Mn2Ni3Si3 [Pbam, orthorhombic] | r²SCAN | formation energy per atom: -0.3 eV per atom
Sc2NbO5 [P-1, triclinic] | r²SCAN | formation energy per atom: -3.4 eV per atom
LaBiSnO6 [Pna21, orthorhombic] | r²SCAN+rVV10 | formation energy per atom: -2.1 eV per atom
CuC5 [Cmcm, orthorhombic] | r²SCAN+rVV10 | formation energy per atom: 0.3 eV per atom
FePd7 [I4/mmm, tetragonal] | r²SCAN | formation energy per atom: -0.1 eV per atom
Hf6Zr2C [R-3m, rhombohedral] | r²SCAN | formation energy per atom: -0.2 eV per atom
Cu2Co3O4 [Pc] | r²SCAN+U | formation energy per atom: -1.0 eV per atom
Fe4Mo3O14 [P42/mcm, tetragonal] | r²SCAN+U | formation energy per atom: -1.8 eV per atom
Ge2TeS6 [P1] | r²SCAN+rVV10 | formation energy per atom: -0.2 eV per atom
NaMgAlIrO6 [C2] | r²SCAN+rVV10 | formation energy per atom: -2.0 eV per atom
LiMoS2 [P-1, triclinic] | r²SCANh | formation energy per atom: -1.2 eV per atom
Ni2Sc2Te5 [R-3m, rhombohedral] | r²SCAN+rVV10 | formation energy per atom: -0.7 eV per atom
Ti3BO [Pnma, orthorhombic] | PBEsol | formation energy per atom: -1.5 eV per atom
BiTi2O6 [P-1, triclinic] | r²SCAN+rVV10 | formation energy per atom: -2.6 eV per atom
VAsO5 [P1] | r²SCAN | formation energy per atom: -1.7 eV per atom
SrLaIn4 [Imm2, orthorhombic] | r²SCAN | formation energy per atom: -0.6 eV per atom
TiPd3Si3 [P-62m, hexagonal] | r²SCAN | formation energy per atom: -0.6 eV per atom
NiTa2O6 [R3, rhombohedral] | r²SCAN+U | formation energy per atom: -2.7 eV per atom
CaVC [C2/m, monoclinic] | r²SCAN | formation energy per atom: -0.1 eV per atom
PtRh2Se5 [P-1, triclinic] | r²SCAN+rVV10 | formation energy per atom: -0.5 eV per atom
FeGaAlRhO6 [R3, rhombohedral] | r²SCAN+U | formation energy per atom: -2.0 eV per atom
Y2Co3Al [R-3m, rhombohedral] | r²SCAN | formation energy per atom: -0.2 eV per atom
La2Fe3CoGe4 [C222, orthorhombic] | r²SCAN | formation energy per atom: -0.5 eV per atom
Cu3PdSbSe5 [P21, monoclinic] | r²SCAN+rVV10 | formation energy per atom: -0.3 eV per atom